* Cu2 Sr1 Y1 (Amm2, No. 38): r2SCAN interband ε2 at 3 eV 4.9, interband ε2 at 5 eV 2.8
* Ag15In4Sb (P4/mmm): r2SCAN interband ε2 at 3 eV 6.7, interband ε2 at 5 eV 3.9
* Na2Tl (C2221): r2SCAN interband ε2 at 0.5 eV 54, interband ε2 at 0.75 eV 66, interband ε2 at 1 eV 45, interband ε2 at 1.25 eV 39, interband ε2 at 1.5 eV 26, interband ε2 at 2 eV 18
* L12 PdAu3: r2SCAN interband ε2 at 0.5 eV 5.1, interband ε2 at 0.75 eV 2.6, interband ε2 at 1 eV 11, interband ε2 at 1.25 eV 17, interband ε2 at 1.5 eV 16, interband ε2 at 2 eV 13
* Br12 Rh1 S2 (R-3m, No. 166): r2SCAN+rVV10 interband ε2 at 0.5 eV 5.3, interband ε2 at 0.75 eV 2.6, interband ε2 at 1 eV 2.0, interband ε2 at 1.25 eV 0.40, interband ε2 at 1.5 eV 0.65, interband ε2 at 2 eV 1.7
* Cr1 Mn1 Si2 Y1 (I-4m2, No. 119): r2SCAN interband ε2 at 0.5 eV 11, interband ε2 at 0.75 eV 17, interband ε2 at 1 eV 24, interband ε2 at 1.25 eV 18, interband ε2 at 1.5 eV 17, interband ε2 at 2 eV 20
* Ca4 Cu1 Pt3 (Pmm2, No. 25): r2SCAN interband ε2 at 0.5 eV 15, interband ε2 at 0.75 eV 11, interband ε2 at 1 eV 22, interband ε2 at 1.25 eV 22, interband ε2 at 1.5 eV 17, interband ε2 at 2 eV 16
* Au2 Ga5 Sr1 (Immm, No. 71): r2SCAN interband ε2 at 0.5 eV 80, interband ε2 at 0.75 eV 60, interband ε2 at 1 eV 44, interband ε2 at 1.25 eV 37, interband ε2 at 1.5 eV 40, interband ε2 at 2 eV 26
* Si2Te3 (silicon telluride) (P-31m, No. 162): r2SCAN+rVV10 interband ε2 at 3 eV 19, interband ε2 at 5 eV 12
* MgRuCuGa (Pmmm): r2SCAN interband ε2 at 3 eV 16, interband ε2 at 5 eV 10
* N1 Pt1 Ti2 (R-3m, No. 166): r2SCAN interband ε2 at 0.5 eV 63, interband ε2 at 0.75 eV 70, interband ε2 at 1 eV 47, interband ε2 at 1.25 eV 27, interband ε2 at 1.5 eV 25, interband ε2 at 2 eV 15
* Hf4AuInN2 (P-6m2): r2SCAN interband ε2 at 3 eV 13, interband ε2 at 5 eV 6.8
* Ba2 Ca1 Ge4 Zn3 (P-4m2, No. 115): r2SCAN interband ε2 at 3 eV 15, interband ε2 at 5 eV 6.5
* P5 Pd5 Sr4 (Cmcm, No. 63): r2SCAN interband ε2 at 0.5 eV 40, interband ε2 at 0.75 eV 23, interband ε2 at 1 eV 15, interband ε2 at 1.25 eV 12, interband ε2 at 1.5 eV 10, interband ε2 at 2 eV 8.6
* Ba1 Bi1 Pt1 (P-6m2, No. 187): r2SCAN+rVV10 interband ε2 at 3 eV 6.1, interband ε2 at 5 eV 5.7
* Al1 Ga1 Sc1 Y1 (F-43m, No. 216): r2SCAN interband ε2 at 3 eV 17, interband ε2 at 5 eV 7.9
* Ag1 Al1 Au6 Sr2 (C2/m, No. 12): r2SCAN interband ε2 at 3 eV 5.7, interband ε2 at 5 eV 4.6
* Hf2 Na1 Te4 (P2/m, No. 10): r2SCAN+rVV10 interband ε2 at 3 eV 3.1, interband ε2 at 5 eV 10
* As4 Ni1 Pd5 (C2/m, No. 12): r2SCAN interband ε2 at 0.5 eV 86, interband ε2 at 0.75 eV 60, interband ε2 at 1 eV 52, interband ε2 at 1.25 eV 38, interband ε2 at 1.5 eV 26, interband ε2 at 2 eV 16
* Pd3 Sc2 Si1 (P63/mmc, No. 194): r2SCAN interband ε2 at 3 eV 12, interband ε2 at 5 eV 6.2
* SrCa5Bi6 (P2/m): r2SCAN+rVV10 interband ε2 at 0.5 eV 9.9, interband ε2 at 0.75 eV 6.2, interband ε2 at 1 eV 57, interband ε2 at 1.25 eV 25, interband ε2 at 1.5 eV 11, interband ε2 at 2 eV 8.6
* In1 Pt1 Ta6 (Pm-3, No. 200): r2SCAN interband ε2 at 0.5 eV 95, interband ε2 at 0.75 eV 34, interband ε2 at 1 eV 31, interband ε2 at 1.25 eV 42, interband ε2 at 1.5 eV 49, interband ε2 at 2 eV 32
* N1 Nb6 Zn6 (Fd-3m, No. 227): r2SCAN interband ε2 at 0.5 eV 50, interband ε2 at 0.75 eV 70, interband ε2 at 1 eV 45, interband ε2 at 1.25 eV 35, interband ε2 at 1.5 eV 30, interband ε2 at 2 eV 26
* Al1 Au4 In3 Sr2 (P-4m2, No. 115): r2SCAN interband ε2 at 3 eV 5.6, interband ε2 at 5 eV 5.1
* Al1 Au3 Zn1 (Cmcm, No. 63): r2SCAN interband ε2 at 0.5 eV 51, interband ε2 at 0.75 eV 61, interband ε2 at 1 eV 30, interband ε2 at 1.25 eV 21, interband ε2 at 1.5 eV 22, interband ε2 at 2 eV 14
* La3Ge4 (Immm): r2SCAN interband ε2 at 3 eV 15, interband ε2 at 5 eV 8.6
* Zr4InSn (P4/mcc): r2SCAN interband ε2 at 3 eV 13, interband ε2 at 5 eV 10
* Hf3Ni2Si4 (C2/m): r2SCAN interband ε2 at 3 eV 14, interband ε2 at 5 eV 12
* Th2Zn17-type Pr2Fe17: r2SCAN interband ε2 at 0.5 eV 89, interband ε2 at 0.75 eV 58, interband ε2 at 1 eV 36, interband ε2 at 1.25 eV 28, interband ε2 at 1.5 eV 24, interband ε2 at 2 eV 20
* Sc2ZrZnN (P4/mmm): r2SCAN interband ε2 at 3 eV 12, interband ε2 at 5 eV 5.9
* Ca2 Ga1 Ge3 Ni4 (P-4m2, No. 115): r2SCAN interband ε2 at 0.5 eV 86, interband ε2 at 0.75 eV 45, interband ε2 at 1 eV 29, interband ε2 at 1.25 eV 21, interband ε2 at 1.5 eV 15, interband ε2 at 2 eV 13
* As4 Ir3 Pd1 Sr2 (P-4m2, No. 115): r2SCAN interband ε2 at 3 eV 7.1, interband ε2 at 5 eV 7.3